Within DD-PBE0 on HSE06 geometries, aluminum-site zirconium in wurtzite aluminum nitride [P63mc, hexagonal] (charge -1, spin 1, about C3v symmetry, nucleus: Zr with 5 N at 2.14 to 2.66 Å, part of the defect and with the most spin) (remark: not checked against measurements) is found to have a quadrupolar coupling constant of ⁹¹Zr of -17.7 MHz.

Within ωB97M-V/C-PCM//B3LYP-D4, the reaction in which aqueous H2O2 retains its O–O bond while splitting the Ge–N bond of a GeF3-NHGe(OH)3 cluster mimicking an oxidized germanium nitride surface (3 further explicit waters, etchant at 1 mol/L, associative path) (remark: this method missed its lab check; no saddle was found, so a constrained structure stands in for it) is found to have a Gibbs energy ΔG of transition state 6 (germanium–nitrogen bond cleavage) at 25 °C referenced to the reactants at infinite separation of 6.1 kJ mol⁻¹.

An O atom (bonded to C and Hf; accepting an H bond from O; one of 4 alike) of intact adsorbed Hf(OiPr)4 on amorphous SiO2 surface with OH at an areal density of 4.1 nm⁻² (coverage 0.34 per nm²) was studied in r2SCAN+rVV10 (remark: one small patch, and a learned potential made the glass; the surface is metastable, as it has a lower form; at best metastable, as a reacted form is lower), where its O–C bond length equals 1.42 Å, its O–Hf bond length equals 2.00 Å, its d(H···A) of the H-bond accepted from O equals 1.67 Å and its height h above the top non-H atom of the adsorbate-free slab equals 1.6 Å.

Within r2SCAN, Ti_C at a Lomer edge dislocation in C (carbon) [Fd-3m, cubic] (Burgers vector 1/2⟨110⟩, line along ⟨110⟩, glide plane (001), core structure: 5/7 ring, one defect per 10.1 Å of line) (remark: this method missed its lab check in Si; the crystal between the cell's cores is strongly sheared) is found to have a defect–dislocation binding energy at E_F = E_V + 0.05 eV, positive for attraction of 6.96 eV and a defect–dislocation binding energy at E_F = E_V + 3.5 eV, positive for attraction of 8.15 eV.

Within HSE06, the complex formed by hafnium-site strontium and hafnium-site tungsten in m-hafnium dioxide (charge +1, spin 1/2, about C1 symmetry, nucleus: Sr with 7 O at 2.33 to 2.47 Å, part of the defect, 2.37 Å from the atom with the most spin) (remark: this charge is never the stable one) is found to have a f component of the site's PAW-sphere spin magnetisation of 0.002 electrons.

thermal ALD of WSi2 on Si-terminated tetragonal WSi2(112) from W((CH3)3CN)2(N(CH3)2)2, then SiHCl3, then H2 (doses: 10 Pa for 2 s then 100 Pa for 10 s then 100 Pa for 10 s, with 5 s purges) was studied in a mean-field microkinetic model on r2SCAN+rVV10//rev-vdW-DF2 (worse than guessing on published processes) (remark: this model missed its lab check; growth from the precursor alone may be false; the model has no sink for the precursor's carbon, so any that stays limits growth; some by-products' volatility is assumed; saturation is unsure, as dense layers rebuild the surface; no growth of WSi2, with solid Si3N4 favoured; that may be false, as this functional puts deposition too far uphill), where its net growth per cycle (GPC) of W at 400 °C equals 0.099 atoms/nm².

Within CCSD(T)//ωB97X-D3(BJ), the gas-phase ion-pair formation e⁻ + BBr3(NHMe2) → BBr2(NHMe2)⁺ + Br⁻ + e⁻ (remark: not checked against measurements) is found to have a reaction threshold energy from thermochemistry at 0 K of 6.19 eV.

An In atom (bonded to 5 O; 3.03 Å from the defect) at interstitial H (charge +1; as a hydroxyl; nearest metals Ga at 2.5 Å, Ga at 2.5 Å, Ga at 2.8 Å, Ga at 2.8 Å and In at 3.0 Å) in amorphous In-Ga-Zn oxide (In:Ga:Zn = 1:4:1) was studied in LAK on r2SCAN geometries (remark: such values missed their lab check, which had only other elements; a learned potential made the glass), where its C_Q(¹¹⁵In) equals 309 MHz.

Within r2SCAN, the complex formed by oxygen-site nitrogen and an oxygen monovacancy in alpha-stannous oxide (charge -1) (remark: such values missed their lab check) is found to have an initial-state O 1s BE shift vs. pristine bulk (one atom, 2.9 Å from defect center) of -0.13 eV, an initial-state O 1s BE shift vs. pristine bulk (one atom, 3.0 Å from defect center) of -0.15 eV, an initial-state E_B(defective) − E_B(pristine) for O 1s, averaged over 2 atoms 3.1 Å from the defect center of -0.28 eV, an initial-state O 1s core-level binding-energy shift relative to the perfect crystal (single atom 4.1 Å from the defect center, lower value of the 2 inequivalent sites at that distance) of -0.28 eV, an O 1s BE shift vs. defect-free bulk in the initial-state approximation (single atom 4.1 Å from the defect centre, higher-valued of 2 environments at this distance) of -0.13 eV and an initial-state E_B(defective) − E_B(pristine) for O 1s, averaged over 2 atoms 4.8 Å from the defect center of -0.20 eV.

Within HSE06-D3(BJ)//r2SCAN+rVV10, the reaction Hf* + 4 F* + 4 CH3SH(g) → Hf vacancy + Hf(SCH3)4(g) + 4 HF(g) at a top Hf atom (originally bonded to 6 F) on HfF4 (100) (1.52 nm² cell) (remark: r2SCAN+rVV10 missed its lab check on which materials etch) is found to have a ΔE_rxn per atom removed (overall reaction) of 6.47 eV.

An H atom (neighbours Zn at 1.65 Å (which has 3 O), Ga at 1.73 Å (3 O); nearest O at 2.48 and 2.84 Å) at an O vacancy holding one H (charge 0; as H on metal; the missing O was bonded to 2 Ga and 1 Zn; nearest metals Ga at 1.7 Å, Ga at 1.8 Å, Zn at 2.0 Å, Zn at 3.8 Å and In at 3.8 Å) in InGaZnO4 in the amorphous state was studied in r2SCAN (remark: a learned potential made the glass; it may ionize in a larger cell; this form is never the stable one in HSE06), where its s-orbital spin population in the atom's PAW sphere equals 0.061 electrons.

the gas-phase dissociative ionization e⁻ + V(NtBu)I3 → V(NtBu)I2⁺ + I + 2 e⁻ was studied in PBE0-D3(BJ)//ωB97X-D3(BJ) (remark: not checked against measurements; includes a large, rough spin-orbit shift), where its reaction threshold energy from thermochemistry at 0 K equals 10.33 eV.

Within transition-state theory on r2SCAN+rVV10, the reaction CH3* → CH2* + H* (decomposition of an adsorbed fragment; the group's H moves to a surface Ge atom that is three or more bonds from its site) at the two atoms of one dimer (Ge-CH3 and Ge-H) on otherwise clean Ge(001)-(2×1) surface (2.56 nm² cell) (remark: this method missed its lab check on barriers; a lower path may exist; may be too high, as neighbouring dimers tilt alike at a saddle) is found to have a decadic logarithm of the kinetic constant for passing over the barrier, k in s⁻¹, at 300 °C of -11.3, a decadic logarithm of the kinetic constant for passing over the barrier, k in s⁻¹, at 400 °C of -7.7 and a decadic logarithm of the kinetic constant for passing over the barrier, k in s⁻¹, at 500 °C of -5.0.

Within ωB97M-V/SMD//B3LYP-D4, the aqueous cleavage of the Si-N bond of Si(OPO(OH)2)(OH)2-NHSiH3 (a cluster model of nitride in phosphoric acid) by HF with HCl (3 further explicit waters, etchant at 1 mol/L, its parts already together, associative path) (remark: this method missed its lab check) is found to have a Gibbs free energy of the reactant complex relative to the separated reactants at 25 °C of -18.1 kJ mol⁻¹, a free energy of TS1 (Si–F formation with H transfer) relative to the isolated reactants at 25 °C of -8.6 kJ mol⁻¹, a free energy ΔG of the reaction intermediate referenced to infinitely separated reactants (adduct, 25 °C) of -59.8 kJ mol⁻¹, a G_rel(TS2) at 25 °C (Si–N bond rupture, isolated reactants = 0) of -40.6 kJ mol⁻¹ and a Gibbs free energy of the product complex relative to the separated reactants at 25 °C of -85.5 kJ mol⁻¹.

Within r2SCAN, silicon-site scandium in 3C-silicon carbide [F-43m, cubic] (in its lowest form at each charge) (remark: not checked against measurements) is found to have a minimum principal component of the elastic dipole tensor for q = 0 (positive = expansive) of 12.9 eV, a middle principal value of the elastic dipole tensor P_ij at q = 0 (positive = expands the crystal) of 13.5 eV and a largest eigenvalue of the defect force-dipole tensor at charge 0 (positive when the defect expands the lattice) of 13.5 eV.

Within RPBE on rescaled r2SCAN geometries, cleavage through a sheet of Ag on Mo sites in the (100) plane of Mo [Im-3m] (2.52 Ag per nm² or 1 per 4 primitive cells of the plane, neutral cell, cut between atomic planes 1.58 Å apart) (remark: the same calculation in r2SCAN missed its lab check; may be of another magnetic state) is found to have a change in relaxed ideal work of fracture per Ag atom (energy at the new surface minus that in the bulk, negative if embrittling) of -2.83 eV and a relative change in relaxed work of separation with respect to the pure crystal of -18.9 %.

CO-precovered (3.6 nm⁻²), Si-terminated CoSi2(111) with adsorbed SiH2Cl2 (1.12 nm² cell) was studied in rev-vdW-DF2, where its net charge of the adsorbed species by Bader analysis equals 0.00 e, its adsorption-induced work function change equals -0.35 eV and its largest harmonic frequency of the adsorbed species equals 2219 cm^-1.

Within harmonic transition-state theory on rev-vdW-DF2, the splitting of surface-bound MoN(CO)2 into surface-bound Mo(CO)2 and one nitrogen adatom on the (001) face of beta-Mo2N terminated by molybdenum and nitrogen (remark: this method missed its lab check on barriers; the surface itself rearranges) is found to have a base-10 logarithm of the per-site reverse rate constant in s⁻¹ at 300 °C and unit coverages of 1.5.

Within harmonic transition-state theory on rev-vdW-DF2, the reaction Ta(NH3)Cp(CO)2* → Ta(NH2)Cp(CO)2* + H* on N-terminated ε-TaN(10-11) (remark: this method missed its lab check on barriers) is found to have a base-10 logarithm of the per-site reverse rate constant in s⁻¹ at 300 °C and unit coverages of -5.0.

Within DLPNO-CCSD(T)/CBS//B3LYP-D4 plus ωB97M-V/SMD solvation, the aqueous reaction H2O2 + GeF2(OH)(SiH3) → H2O + GeF2(OH)(OSiH3) (undissociated molecules at 1 mol/L in pure water, no explicit solvent) (remark: checked against only a few measurements) is found to have a change in Gibbs energy on reaction at 25 °C of -427.2 kJ mol⁻¹.

Within HSEsol, the complex formed by zinc-site aluminum and zinc-site copper in wurtzite zinc(II) oxide (in its lowest form at each charge) (remark: not checked against measurements) is found to have a minimum principal component of the elastic dipole tensor for q = 0 (positive = expansive) of -3.0 eV, a middle principal value of the elastic dipole tensor P_ij at q = 0 (positive = expands the crystal) of -1.9 eV and a largest eigenvalue of the defect force-dipole tensor at charge 0 (positive when the defect expands the lattice) of -1.0 eV.

Within transition-state theory on rev-vdW-DF2//r2SCAN+rVV10, the etch step CH3Cl(g) → CH3 (on 1 O) + Cl (on 1 Al) (CH3Cl breaking its C-Cl bond) on pristine (1-102) facet of α-Al2O3 (1.22 nm² cell) (remark: not checked against measurements) is found to have a log base 10 of the number of barrier crossings per second per open site from the gas at 250 °C and 1 Torr of -6.1, a log base 10 of the number of barrier crossings per second per open site from the gas at 600 °C and 1 Torr of -2.7, a decadic logarithm of the barrier-crossing rate constant in s⁻¹ from the adsorbed state at 25 °C of -12.2, a decadic logarithm of the barrier-crossing rate constant in s⁻¹ from the adsorbed state at 250 °C of -1.6 and a decadic logarithm of the barrier-crossing rate constant in s⁻¹ from the adsorbed state at 600 °C of 4.1.

Within HSE06 on r2SCAN geometries, an O atom (bonded to 2 In and 1 Ga; 3.69 Å from the defect) at an O vacancy holding one H (charge -1; as H on metal; the missing O was bonded to 1 In and 3 Ga; nearest metals Ga at 1.4 Å, Ga at 2.0 Å, Ga at 2.3 Å, In at 3.1 Å and Ga at 3.3 Å) in a-InGaO (In:Ga = 1:2) (remark: such values missed their lab check; a learned potential made the glass; metals trap two of the electrons, and in HSE06 such forms are almost never as stable as charge +1) is found to have a NQCC C_Q for ¹⁷O of 5.50 MHz.

Within r2SCAN, the complex formed by a silicon monovacancy and a hydrogen interstitial in zinc-blende Si0.5Ge0.5 (an ordered alloy, net spin 2 μB at charge -1 and 1 μB at charge -2) (remark: the spin is unsure; such values missed their lab check) is found to have a Franck–Condon relaxation energy in charge state -1 after a vertical transition from charge state -2 of 0.12 eV, a S (q = -1, from the q = -2 geometry) of 8.7, an effective phonon frequency ħΩ for charge state -1 in the -1/-2 configuration coordinate diagram of 14 meV, a Franck–Condon relaxation energy in charge state -2 after a vertical transition from charge state -1 of 0.10 eV, a S (q = -2, from the q = -1 geometry) of 7.1 and an effective phonon frequency ħΩ for charge state -2 in the -1/-2 configuration coordinate diagram of 14 meV.

Pd interstitial at the 90° Shockley partial dislocation in Si (silicon) [Fd-3m, cubic] (Burgers vector 1/6⟨112⟩, line along ⟨110⟩, glide plane (111), core structure: glide set, with the double-period reconstruction, one defect per 15.4 Å of line) was studied in r2SCAN (remark: this method missed its lab check), where its defect–dislocation binding energy at E_F = E_V + 0.07 eV, positive for attraction equals 0.81 eV and its defect–dislocation binding energy at E_F = E_V + 0.59 eV, positive for attraction equals 0.81 eV.

A kink in the step along [1-11] on the (110) surface of RuAl [Pm-3m] (unreconstructed, from the vicinal (10 7 -2) surface with kinks 12.0 Å apart and terraces 8.9 Å wide, the sort of kink that has 0.5 more Al atoms than the crystal and its terraces would have) was studied in PBEsol (remark: not checked against measurements; not converged with the slab's thickness or the k-mesh; negative in at least one functional, perhaps from numerical error or the kinks' interaction; may include a rearrangement that the flat terrace's cell can't make; depends on the convention for the step's length, here its perpendicular projection), where its E_kink at chemical potentials midway between the pure-element limits equals -454 meV.

The complex formed by gallium-site cadmium and a lithium interstitial in wurtzite gallium(III) nitride [P63mc, hexagonal] (charge 0, atom: Cd with 4 N at 2.13 to 2.25 Å and 1 Li at 2.40 Å, part of the defect) was studied in HSE06 ΔSCF on r2SCAN geometries (remark: such values missed their lab check, which had only other elements), where its Cd 3d binding energy minus that of cadmium substituting for gallium in charge state -1 equals 0.73 eV.

Pca2₁ Hf0.5Zr0.5O2 with Si on 3.12% and Ce on 3.12% of the cation sites (stress-free, one quasi-random Hf15Zr15SiCeO64 cell, single domain, axis 1 the long one and 3 along the polarization as counted from fluorite) was studied in PBEsol (remark: not checked against measurements), where its piezoelectric strain constant d33 equals -2.0 pm/V, its piezoelectric strain constant d31 equals -2.2 pm/V, its piezoelectric strain constant d32 equals -2.6 pm/V, its piezoelectric strain constant d15 equals -1.7 pm/V, its piezoelectric strain constant d24 equals 9.7 pm/V and its thin-film piezoelectric coefficient d33,f along c, substrate-clamped equals -3.64 pm/V.

A Zn atom (bonded to 4 O at 1.94 to 2.03 Å) in a-InZnO (In:Zn = 1:5) (defect-free, quenched sample 5) was studied in HSE06 on r2SCAN geometries (remark: such values missed their lab check; a learned potential made the glass), where its ⁶⁷Zn C_Q equals 10.8 MHz.

Within r2SCAN+rVV10, the band of the O-H stretch of hydrogen-bonded OH bonded to Si (3 modes per cell) at the reacting site before the step O-H* + HfCl4 → O-HfCl3* + HCl on β-Si3N4(0001) with 6.0 OH/nm² and 6.0 NH/nm² (1.5 nm² cell) (remark: not checked against measurements) is found to have a surface-normal component of the infrared intensity per cell of 14 km/mol.

An O atom (bonded to 1 In and 3 Zn at 1.94 to 2.24 Å) in a-InZnO (In:Zn = 1:2) (defect-free, quenched sample 6) was studied in HSE06 on r2SCAN geometries (remark: such values missed their lab check; a learned potential made the glass), where its NQCC C_Q for ¹⁷O equals 3.92 MHz.

adsorbed (CH3)3CNH2 → adsorbed CH3C(CH2)(CH3)NH2 + adsorbed H on Ru(0001) bearing 1.9 adsorbed chd per nm² (1.59 nm² cell, chd: 1,3-cyclohexadiene) was studied in optB88-vdW//rev-vdW-DF2 (remark: the same calculation in rev-vdW-DF2 missed its lab check on clean surfaces' barriers; the clean surface's cell may differ in width), where its ΔΔE_TS (covered − clean, each vs. gas phase) equals 0.31 eV.